{"compound": "CoTe5 (cobalt telluride)", "space_group": "P2/m, No. 10", "method": "HISS", "remark": "doubtful: it relaxed to a cell whose proportions differ from the given one's by over 8%", "density of states within about 0.2 eV of the Fermi level [states/eV per atom]": 0.465}
{"compound": "Na3WO3F3", "space_group": "R3, No. 146", "system": "-1.2% uniaxial strain parallel to [0001]", "method": "DFT (PBEsol)", "static dielectric constant": 7}
{"compound": "Si3Se4", "space_group": "Pbam, No. 55", "system": "-1.6% uniaxial strain parallel to [010]", "method": "MS2", "calculated band gap [eV]": 0.0}
{"compound": "PbPtS3Se", "space_group": "C2/m", "method": "DFT (PBEsol)", "remark": "without LO-TO splitting", "highest zone-center phonon [cm⁻¹]": 327}
{"compound": "HgZnSSe", "space_group": "P3m1, No. 156", "system": "+2% (0001) biaxial strain", "method": "DFT (PBEsol)", "remark": "without LO-TO splitting", "highest zone-center phonon [cm⁻¹]": 266}
{"compound": "InGa3AlP5 (indium gallium aluminum phosphide)", "space_group": "Cm, No. 8", "method": "DFT (PBEsol)", "mean electronic relative permittivity": 10.29, "long-wavelength refractive index (mean over directions)": 3.208}
{"compound": "In2Al2PAs3", "space_group": "R3m, No. 160", "system": "shear strain of +3.38% between the [1-100] and [11-20] directions", "method": "TASK", "calculated smallest direct gap [eV]": 1.809}
{"compound": "In3As2 (indium arsenide)", "space_group": "R-3m, No. 166", "method": "r²SCAN+D3(BJ)+SOC", "formation energy [eV per atom]": -0.2}